First-principles data

At the ωB97M-V/SMD//B3LYP-D4 level, transition state 2 of the aqueous-phase Si(OSiH3)F2-OSiH3 + NH3 reaction (Si–O scission, cluster model of SiO2) (3 further explicit waters, etchant at 1 mol/L, associative path; at this point: Si-O forms) shows a Si(central)–O(leaving) Wiberg index of 0.67, an IAO net charge q(Si) of the central atom of 1.94 e, a net atomic charge of the leaving O from IAO population analysis of -0.99 e and a Wiberg index of the developing Si···O bond of 0.06.